Calculated properties

According to r²SCAN, La3O3S in R-3 (at 300 K) has a frequency below which phonons contribute 50% of κL of 52 1/cm and a frequency below which phonons contribute 90% of κL of 103 1/cm.